DFT-r2SCAN run on ordered Sn0.125Ge0.875 (P-43m), (100) face, a half layer of Ge termination above 2 Ge and SnGe finished: surface energy = 1.02 J/m^2
r2SCAN with HSE06 band edges run on YZn3N3 (P63/mmc), Zr-for-Y substitution (ZrY) finished: (0/+) charge transition level above the VBM = 1.84 eV, (0/+) charge transition level below the CBM = 0.01 eV
DFT-r2SCAN run on wurtzite AlN (P63mc), Si–Zr defect pair (SiAl–ZrAl) finished: complex binding energy ((Si_Al–Zr_Al) (q = +2) from Si_Al (q = +1) + Zr_Al (q = +1), > 0 is attractive) = -0.47 eV, complex binding energy ((Si_Al–Zr_Al) (q = +1) from Si_Al (q = +1) + Zr_Al (q = 0), > 0 is attractive) = 0.22 eV, complex binding energy ((Si_Al–Zr_Al) (q = 0) from Si_Al (q = +1) + Zr_Al (q = -1), > 0 is attractive) = 0.76 eV
r2SCAN with HSE06 band edges run on RbTmO2 (R-3m), Zr-for-Tm substitution (ZrTm) (remark: further charges may be stable; 4f levels left out) finished: (0/+) charge transition level above the VBM = 4.51 eV, (0/+) charge transition level below the CBM = 0.65 eV
r2SCAN+rVV10 with HSE06 band edges run on cinnabar (HgS) (P3221), Cl-for-S substitution (ClS), at the allowed chemical potentials that minimize its formation energy finished: formation energy at the VBM for charge state +1 = -0.57 eV, formation energy at the VBM for charge state 0 = 1.55 eV, formation energy at the VBM for charge state -1 = 2.90 eV
r2SCAN with HSE06 band edges run on K2(OH)Br (P21/m), Br on the O site (BrO) finished: number of unpaired electrons in the +1 charge state = 0.00, number of unpaired electrons in the 0 charge state = 1, number of unpaired electrons in the -1 charge state = 0.00
r2SCAN with HSE06 band edges run on Mg3BN3 (P4/mmm) (remark: only lower bounds) finished: p-type pinning level above the valence band edge = 0.09 eV, n-type Fermi-level limit below the conduction band edge = -0.68 eV
r2SCAN with HSE06 band edges run on Ba7Zr(BO3)6 (R-3), K on Ba's site, site 18f at 0.04 0.47 0.31 (remark: further charges may be stable) finished: PL band width W(300 K) for electron capture by the 0 state = 0.78 eV